Computed values

At the rev-vdW-DF2 level, SiMe2(NMe2)2 adsorbed on bare θ-TaN(0001), ending in Ta (undissociated, 1.12 molecules/nm²) (remark: the surface is metastable, as it has a lower form; at best metastable, as a reacted form is lower in r2SCAN+rVV10) shows a shortest interfacial N-Ta bond, adsorbate N to substrate Ta of 2.26 Å.